Simulation summary

[ωB97M-V//ωB97X-D3(BJ)] gas-phase dissociative ionization e⁻ + iPrCpH → C7H9 (SMILES C[CH]C1=CC=CC1) + CH3⁺ + 2 e⁻, parent molecule: 1-isopropylcyclopentadiene: thermochemical threshold at 0 K = 12.62 eV
[r2SCAN-D4//ωB97X-D3(BJ)] gas-phase dissociative ionization e⁻ + ZrF2(NMe2) → ZrF2 + NMe2⁺ + 2 e⁻ (remark: not checked against measurements; a ground state's spin is unsure; the ion is taken intact, though it has a lower isomer): thermochemical threshold at 0 K = 12.59 eV
[r2SCAN-D4//ωB97X-D3(BJ)] the gas-phase dissociative ionization e⁻ + S(OH)2 → S(OH) + OH⁺ + 2 e⁻ (remark: not checked against measurements): thermochemical threshold at 0 K = 16.03 eV
[ωB97M-V//ωB97X-D3(BJ)] reaction SnFCl₃(g) + e⁻ → SnFCl₂⁺(g) + Cl⁻(g) + e⁻ (remark: not checked against measurements): thermochemical threshold at 0 K = 9.03 eV
[PBE0-D3(BJ)//ωB97X-D3(BJ)] the gas-phase dissociative electron attachment e⁻ + GaMe(NMe2)2 → Ga(NMe2)2 + CH3⁻ (remark: not checked against measurements): thermochemical threshold at 0 K = 3.25 eV
[ωB97M-V//ωB97X-D3(BJ)] gas-phase dissociative electron attachment e⁻ + BMe(OH)2 → BMe(OH)⁻ + OH (remark: not checked against measurements): thermochemical threshold at 0 K = 6.16 eV
[CCSD(T)//ωB97X-D3(BJ)] reaction CClBr(g) + e⁻ → CCl⁻(g) + Br(g) (remark: not checked against measurements): thermochemical threshold at 0 K = 1.42 eV
[r2SCAN-D4//ωB97X-D3(BJ)] gas-phase dissociative electron attachment e⁻ + InMe(iPr) → In(iPr) + CH3⁻ (remark: not checked against measurements): thermochemical threshold at 0 K = 1.29 eV
[ωB97M-V//ωB97X-D3(BJ)] gas-phase dissociative ionization e⁻ + SnMe3(Me-amd) → SnMe3⁺ + Me-amd + 2 e⁻, Me-amd: N,N'-dimethylacetamidinato (remark: not checked against measurements): thermochemical threshold at 0 K = 9.45 eV
[r2SCAN-D4//ωB97X-D3(BJ)] gas-phase dissociative electron attachment e⁻ + SiCpCl → SiCl + Cp⁻ (remark: not checked against measurements): thermochemical threshold at 0 K = 1.38 eV
[CCSD(T)//ωB97X-D3(BJ)] gas-phase ion-pair formation e⁻ + Nb(O)Me → NbO⁺ + CH3⁻ + e⁻ (remark: not checked against measurements; some of this molecule's thresholds have a large triples correction): thermochemical threshold at 0 K = 9.68 eV
[ωB97M-V//ωB97X-D3(BJ)] the gas-phase dissociative electron attachment e⁻ + Mo(PF3)3 → Mo(PF3)2⁻ + PF3 (remark: not checked against measurements): thermochemical threshold at 0 K = 0.85 eV
[PBE0-D3(BJ)//ωB97X-D3(BJ)] SbHBr⁺ formation from gas-phase SbH₂Br (e⁻ + SbH₂Br → SbHBr⁺ + H + 2e⁻) (remark: not checked against measurements): thermochemical threshold at 0 K = 10.94 eV
[B2GP-PLYP-D3(BJ)//ωB97X-D3(BJ)] the gas-phase dissociative ionization e⁻ + ZnCp2 → ZnCp⁺ + Cp + 2 e⁻ (remark: not checked against measurements): thermochemical threshold at 0 K = 10.09 eV
[B2GP-PLYP-D3(BJ)//ωB97X-D3(BJ)] the gas-phase dissociative ionization e⁻ + iPrNH2 → CH3CH(CH2)NH2 + H⁺ + 2 e⁻, parent molecule: isopropylamine (remark: this method's mean absolute error is over its lab check's limit): thermochemical threshold at 0 K = 17.81 eV
[PBE0-D3(BJ)//ωB97X-D3(BJ)] gas-phase DEA reaction IrOCl₂ + e⁻ → IrOCl + Cl⁻ (remark: not checked against measurements): thermochemical threshold at 0 K = -0.34 eV